First-principles data

PBEsol on rescaled r2SCAN geometries predicts that (111) cleavage through a layer of interstitial B in cubic CoSi2 [Fm-3m] (fluorite lattice, B sheet at 2.05 per nm² = 1 per 4 2D primitive cells, neutral cell, interplanar spacing at the cut 1.53 Å, Si termination on both cleaved faces) (remark: not checked against measurements) has a change in rigid work of separation per B atom relative to the pure crystal of -0.68 eV, a critical stress σ_c for rigid cleavage, estimated at the r²SCAN peak-stress opening of 26.8 GPa and a relative shift of the maximum traction from the pure-crystal value, estimated at the opening of maximum traction in r2SCAN of -8.1 %.